Simulation summary

formula  case  theory  remark  Hf–N distance of the forming or breaking bond in the activated complex [Å]  Hf–Cu distance of the forming or breaking bond in the activated complex [Å]  N–Cu distance of the forming or breaking bond in the activated complex [Å]
clean Cu(111) surface  reaction Hf(NMe2)4 → Hf(NMe2)3* + NMe2* (Hf(NMe2)4 = tetrakis(dimethylamido)hafnium) at a full inhibitor layer of isopropanol (bound by iPrOH → C3H7O* + ½ H2; 3.4 per nm²), less one molecule per cell,, slab cell with a surface area of 1.48 nm²  r2SCAN+rVV10  an unconfirmed saddle; the inhibitors move aside, over an unknown barrier  3.19  3.19  2.00